Q: What does rev-vdW-DF2 give for an ordered monolayer of the carboxylic acid C9H18O2 (R-COOH → RCOO* + H*, R = octyl, H* on a surface anion) on uncoated rutile-phase SnO2(110) (molecular coverage 2.33 nm⁻², 1 per periodic cell) (remark: sensitive to the slab's thickness)?
A: The gauche defect count of the molecular tails is 0 per cell, the average number of bonds to the surface is 2 per molecule and the bond length ⟨r(O_mol–Sn_surf)⟩ is 2.17 angstrom.